Q: What does r²SCAN give for MgZr$_2$As$_3$Cl (No. 123)?
A: The volume is 22.2 Å³/atom.

Q: What does PBEsol give for Sc$_4$InN$_5$ (No. 166) ((0001)-plane biaxial strain: -0.75%)?
A: The volume is 11.3 Å³/atom.